First-principles data

formula; case; theory; remark; initial-state Si 2p XPS shift produced by the defect at a single atomic site 0.0 Å from its center [eV]; initial-state contribution to the defect-induced Si 2p binding-energy shift ΔE_B, averaged over 2 atoms 2.3 Å from the defect center (algebraically lower of 2 distinct shifts at that distance) [eV]; defect-induced initial-state Si 2p binding-energy shift for one atom 2.3 Å from the defect center (higher-valued of 2 site types at that distance) [eV]; initial-state O 1s XPS shift produced by the defect at a single atomic site 3.1 Å from its center [eV]; initial-state O 1s XPS shift produced by the defect at a single atomic site 3.5 Å from its center [eV]; initial-state O 1s XPS shift produced by the defect at a single atomic site 3.6 Å from its center [eV]
SiO₂ on (001)-oriented Si with 1.5% compressive biaxial strain applied; "Si dangling bond (backed by three Si, a centre of the Pb family) (charge 0; spin moment 1 μB; 0.9 Å into the Si from the interface; nearest its centre are Si at 0.0 Å, Si at 2.3 Å and Si at 2.3 Å) in a stack"; PBEsol on HSE06 geometries; "atoms' shifts narrowly missed their lab check; one small model of the interface"; 0.09; -0.01; 0.05; -0.01; 0.01; 0.02